Calculated properties

compound  space group  case  method  remark  result
Mg3ZnSe2S2  Cmmm, No. 65  -  GGA-PBEsol  -  highest Γ-point phonon frequency of the simulation cell 335.9 cm-1
HfTi2N3  P-3m1  Zr substituting for Ti, 1 in 8  GGA-PBEsol  -  lattice parameter along the a axis 3.083 Å; unit cell dimension c 7.472 Å; mean distance between the dopant and its 6 nearest neighbours 2.209 Å; relative variation of the volume per atom 2.271 %
ZrPtS2Se2  Pm, No. 6  ultrathin sheet, 2L  MS2  doubtful  electron affinity χ 4.75 eV
CoCu  P-6m2  -  PET-OMat-S (machine-learned potential)  -  average volume per atom 11.3 Å^3/atom
Ni-Cu-Al compound NiCuAl  P3m1, No. 156  (11-20) surface plane, 5.3 Å thick film  PET-OMat-S (machine-learned potential)  -  E_surf 1.50 J m-2
Zr6CN5  P-3m1, No. 164  neutral V_N defect (site 2 of 3), 36-atom simulation cell, with respect to the elemental phases  r²SCAN  -  ΔEf 3.68 eV
V-Pt compound VPt3  Pm-3m, No. 221  neutral B_i defect, 32 atoms per supercell  GGA-PBE  -  maximum host-atom displacement 0.101 Å
(110)-oriented zinc-blende cadmium selenide surface  F-43m, No. 216  17.2 Å thick film  GGA-PBEsol  -  E_surf 0.34 J m-2
Y3LuO6  Cm  -  GGA-PBE  -  directional harmonic mean hole mass ⟨1/mh*⟩⁻¹ 0.876 m_0
Sc-V compound Sc2V  P-6m2, No. 187  -  GGA-PBE  doubtful: it includes the strain energy of another functional's geometry  ΔEf 0.24 eV atom⁻¹
BaBrI  -  ultrathin sheet  GGA-PBEsol  doubtful  E_vac − E_VBM 7.15 eV
ordered Sn0.5Si0.5O2  C2221, No. 20  -  GGA-PBEsol  -  lowest zone-center optical phonon frequency (negative if imaginary) 62.14 cm-1; mean electronic dielectric constant ε∞ 2.818